[MACE-MPA-0 (machine-learned potential)] monoclinic ZnCdMg₂Te₄ in Cm, uniaxial [001] strain of -1%: atomic volume = 33.9 Å3/atom
[r²SCAN] Sr2Al3GaSe8 in Pm: atomic volume = 27.2 Å3/atom
[r²SCAN] rhombohedral Al₅W in R32: atomic volume = 15.1 Å3/atom
[PET-OMat-S (machine-learned potential)] monoclinic Ru₂Cr in C2/m, (001)-plane biaxial strain: -2.4%: atomic volume = 12.8 Å3/atom
[SevenNet-0 (machine-learned potential)] trigonal Sn₃Co₂ in P3̄m1: atomic volume = 18.3 Å3/atom
[PBEsol] cubic Bi₂SnPb in Fm3̄m: atomic volume = 28.9 Å3/atom
[PBEsol] Li2ThBi2 in P-3m1, at 3 GPa: atomic volume = 25.8 Å3/atom
[MACE-MPA-0 (machine-learned potential)] tetragonal Pb₂WMoHf₄ in P4/mmm, (100)-plane biaxial strain: +2%: atomic volume = 21.2 Å3/atom